Simulation summary

| formula | symmetry | case | functional | calculated energy gap [eV] |
|---|---|---|---|---|
| CaSnPbCl6 | No. 149 | +2.4% (0001) biaxial strain, out-of-plane dimension fixed | optB88-vdW | 2.86 |
| AgTaO3 | No. 167 | +4.5% strain along the [1-100] axis, no transverse cell relaxation | HSE06@PBE | 3.65 |
| CsNaF2 | R-3m | +1% biaxial strain in the (0001) plane | PBEsol | 5.28 |
| LiRhIn2 | No. 225 | - | rSCAN | 0.00 |